Compound	Symmetry	System	Functional	Remark	Harmonic wavenumber [cm-1]
alpha-Al2O3	R-3c	Mg on Al's site next to N on O's site, charge +1, C1 symmetry, local vibrational mode: the only one, mainly a stretch of O-N	RPBE at r2SCAN's lattice	its lab check passed, but had no case like this; may lie within the host's longitudinal optical band	866